Computed values

- NbCuAl [I4mm], neutral H interstitial, 27-atom cell: DFT (LDA) density of states within about 0.4 eV of the Fermi energy 0.395 states/eV per atom
- PdAuAg6 [P-6m2], neutral Ag vacancy (site 2 of 2), 24-atom cell: AM05 density of states within about 0.4 eV of the Fermi energy 0.294 states/eV per atom
- ordered Sn0.2Ge0.6Si0.2 [R3m, #160], Sn-site Sb (site 1 of 2), 1 in every 6 substituted: DFT (LDA) density of states within about 0.4 eV of the Fermi energy 0.201 states/eV per atom
- Co-Ni-Cu compound Co4NiCu3 [R-3m, #166]: DFT (r2SCAN) density of states within about 0.4 eV of the Fermi energy 0.800 states/eV per atom, degree of spin polarisation around EF -66.12 %, maximum local spin moment 1.921 Bohr magnetons
- Sc-In compound Sc7In [Fm-3m, #225], neutral Sc vacancy (next to 12 Sc), simulation box of 32 atoms: DFT (r2SCAN) density of states within about 0.4 eV of the Fermi energy 1.555 states/eV per atom
- Pb2AsI [R3m, #160], neutral native As interstitial, simulation box of 28 atoms: AM05 density of states within about 0.4 eV of the Fermi energy 0.151 states/eV per atom
- V-Mo-Al compound V2MoAl [P42/mmc, #131], Mo-site Re, 1 in every 8 substituted: HSE12s density of states within about 0.4 eV of the Fermi energy 0.704 states/eV per atom
- Rh-Co compound RhCo8 [I4/mmm, #139]: v2-sregTM density of states within about 0.4 eV of the Fermi energy 0.991 states/eV per atom, degree of spin polarisation around EF -62.04 %, maximum local spin moment 1.785 Bohr magnetons
- Pt-Ag-Bi compound PtAgBi2 [P-3m1, #164], Bi-site Mg, 1 in every 18 substituted: hybrid DFT (HSE06) density of states within about 0.4 eV of the Fermi energy 0.296 states/eV per atom
- Ir-Rh-Ga compound Ir2RhGa6 [P-3m1, #164], Ga-site Si (next to 4 Ir), 1 in every 24 substituted: r²SCAN+SOC density of states within about 0.4 eV of the Fermi energy 0.408 states/eV per atom
- Zr-Ni-Ga compound Zr6NiGa2 [P-62m, #189]: hybrid DFT (HSE06) density of states within about 0.4 eV of the Fermi energy 0.834 states/eV per atom
- Mg-Au compound Mg3Au [P63cm, #185], Au-site Cu, 1 in every 6 substituted: BLYP density of states within about 0.4 eV of the Fermi energy 0.314 states/eV per atom
- Mg9Si5 [P63/m], Li substituting for Si (site 2 of 3), 1 in 10: DFT (LDA) density of states within about 0.4 eV of the Fermi energy 0.246 states/eV per atom
- W-Co-Ni compound WCo3Ni4 [I4/mmm, #139], Co-site Fe (next to 4 Co and 8 Ni), 1 in every 12 substituted: vdW-DF2 density of states within about 0.4 eV of the Fermi energy 1.126 states/eV per atom, degree of spin polarisation around EF -29.98 %, total spin moment per cell 17.58 Bohr magnetons, maximum local spin moment 2.623 Bohr magnetons
- Mn-Co-Ga compound MnCoGa2 [I4/mmm, #139], Ga-site Al, 1 in every 16 substituted: DFT (r2SCAN) (remark: doubtful: it relaxed to a cell whose proportions differ from the given one's by over 8%) density of states within about 0.4 eV of the Fermi energy 0.394 states/eV per atom, total spin moment per cell 0.001 Bohr magnetons, maximum local spin moment 3.567 Bohr magnetons
- Ba-Ga-Sn compound Ba5Ga5Sn [P-6m2, #187], Ga-site Hg (3-fold site), 1 in every 20 substituted: DFT-PBEsol density of states within about 0.4 eV of the Fermi energy 0.420 states/eV per atom
- InSrB2O6 [R-3, #148], In-site Cd, 1 in every 4 substituted: vdW-DF-C09 density of states within about 0.4 eV of the Fermi energy 0.469 states/eV per atom
- L12 MnPt3 [Pm-3m], Pd substituting for Mn, 1 in 8: DFT (LDA) density of states within about 0.4 eV of the Fermi energy 1.062 states/eV per atom, degree of spin polarisation around EF 26.76 %, total spin moment per cell 29.06 Bohr magnetons, maximum local spin moment 3.670 Bohr magnetons
- Ca2PtAl3 [R-3m], Mg substituting for Ca, 6.25% Mg: OFR2 density of states within about 0.4 eV of the Fermi energy 0.438 states/eV per atom
- hafnium chromium phosphide HfCrP [P-62m, #189]: HSE03 density of states within about 0.4 eV of the Fermi energy 0.503 states/eV per atom
- Mg-Ir-Cu compound Mg4IrCu [P4/mmm, #123]: AM05 density of states within about 0.4 eV of the Fermi energy 0.296 states/eV per atom
- L10 CuNi, Ni-site Pd, 1 in every 16 substituted: DFT-PBEsol density of states within about 0.4 eV of the Fermi energy 1.512 states/eV per atom
- Y2Au3Zn4Al [C222]: r²SCAN+rVV10 density of states within about 0.4 eV of the Fermi energy 0.435 states/eV per atom
- A15 V3Sn [Pm-3n], Rh substituting for Sn, 1 in 8: hybrid DFT (HSE06) density of states within about 0.4 eV of the Fermi energy 0.822 states/eV per atom